First-principles data

Measurements on AlAs (zincblende, F-43m) find a band gap of 2.13 eV (300 K, indirect).
Task: estimate the DFT-LDA result for B8 aluminium arsenide.
Answer: calculated bandgap energy 0.0 eV

Q: What does PET-OMat-S (machine-learned potential) give for N8 W1 Zr7 in #164?
A: The volume per atom is 12 Å^3/atom.